At the PBEsol level, the (100) surface plane of ScNiC2 (scandium nickel carbide) [P4/nmm] (slab thickness = 5.0 Å) shows a work function of 3.85 eV.
According to r²SCAN, the neutral V_In defect in Mg6LaIn2 intermetallic [P4/mmm] (36-atom cell, chemical potentials of the pure elements) has a formation energy of 1.29 eV.
According to PBEsol, AgAl intermetallic [P3m1] has a density of states within about 0.4 eV of the Fermi level of 0.286 states/eV per atom.
According to mBEEF, the neutral As_i defect in In2GaAs3 (indium gallium arsenide) [P2_1] (24-atom cell, chemical potentials of the pure elements) (remark: doubtful: it includes the strain energy of another functional's geometry) has a formation energy of 2.49 eV.
According to r²SCAN, a neutral Co vacancy in SrCoGe2 [R-3m] (32-atom cell) (remark: doubtful) has a net spin moment of the cell of 6.033 μB.
According to r²SCAN, the neutral V_C defect (next to 1 Hf, 3 Nb and 2 W) in HfNb4WC4 (hafnium niobium tungsten carbide) [P-1] (30 atoms per supercell) has a density of states within about 0.4 eV of the Fermi level of 0.371 states/eV per atom.
At the PBEsol level, the neutral In_Sc defect (next to 8 Au, 3 In and 3 Sc) in Sc2Au3In intermetallic [P-3m1] (36 atoms per supercell) shows a density of states within about 0.4 eV of the Fermi level of 0.474 states/eV per atom.
According to r²SCAN, the Fe_Co defect in Co2HfSi2 (cobalt hafnium silicide) [I4/mmm] (sublattice concentration 1/10) has a density of states within about 0.4 eV of the Fermi level of 0.463 states/eV per atom.
According to PBEsol+D3, the neutral H_i defect in Cd2Zn3STe4 [Cm] (40-atom cell, chemical potentials of the pure elements) (remark: doubtful: it includes the strain energy of another functional's geometry) has a formation energy of 0.78 eV.
At the HSE06 level, the (10-10) Bi2AsTe surface [R-3m] (slab thickness = 6.5 Å) (remark: doubtful) shows a density of states within about 0.2 eV of the Fermi level of 0.365 states/eV per atom.
According to PBEsol, the (10-10) surface plane of Zr6PdSe2 (zirconium palladium selenide) [P-62m] (slab thickness = 12.9 Å) has a density of states within about 0.2 eV of the Fermi level of 1.006 states/eV per atom.
At the r²SCAN level, MoNiB2 [Pnma] shows a volume of 9.2 Å³/atom.